Calculated properties

cubic GaMg3 [Pm-3m, cubic]; DFT (r2SCAN); average volume per atom 20.1 Å3/atom
MgGa2SiN4 [I-42m]; DFT (r2SCAN); average volume per atom 10.9 Å3/atom